First-principles data

Crystal  Case  Theory  Remark  Core-level Ir 4f7/2 binding energy (from the Fermi level, calibrated to one measured line) [eV]  Core-level Ir 4f7/2 binding-energy shift (relative to the substrate's own line) [eV]
clean (111) surface of iridium  surface Ir atom (bonded to H and 9 Ir; 0.1 Å above the adsorbate-free surface's top heavy atom) beside intact adsorbed SiH(NMe2)3, adsorbed at an areal density of 0.98/nm²  RPBE ΔSCF on r²SCAN+rVV10 geometries  its lab check passed, but had no case like this; at best metastable, as a reacted form is lower  60.57  -0.24